H_i in a-In-Ga-Zn-O (In:Ga:Zn = 1:3:6) was studied in HSE06 (relaxed in HSE06) (remark: a learned potential made the glass; not checked against measurements; the RPA puts such levels lower in energy), where its standard deviation over sites of the (+1/-1) transition level (only hydride configurations counted for charge -1) equals 0.19 eV.

Within PBEsol ΔSCF on r2SCAN+rVV10 geometries, an Al atom (bonded to 2 H and N, and to O of the surface) of intact adsorbed AlH3(NMe3) on (2×2)-O/Ru(0001) (0.25 ML, hcp hollow) (surface concentration Γ = 0.99 nm⁻²) (remark: its lab check passed, but had no case like this; its calibration, in a metal, may not carry over; at best metastable, as a reacted form is lower) is found to have an Al 2p3/2 binding energy (referenced to the Fermi level, calibrated to one measured line) of 72.81 eV.

The etch step (*O)2SiF2 + SF4(g) → (*O)SiF3 + *OSF3 (SF4 breaking the Si-O back bond) on α-quartz SiO2(0001) with 9.7 geminal silanols per nm² (1.44 nm² cell) was studied in HSE06-D3(BJ)//r2SCAN+rVV10 (remark: r2SCAN+rVV10 missed its lab check on barriers), where its E_act (adsorbed reactants → TS) equals 2.51 eV, its ETS (relative to separated reactants) equals 2.02 eV and its back-reaction barrier equals 0.37 eV.

Within GGA-PBEsol, the band of the umbrella of CH3 bonded to Si (one mode per cell) at the reacting site after the step SiH3CH3(g) → SiH2CH3* + H* (at the two atoms of one dimer (bare Si and bare Si)) on bare Si(001) slab with the (2×1) reconstruction (simulation cell of 2.4 nm²) (remark: the product may have lower forms) is found to have a harmonic frequency of 1208 cm-1.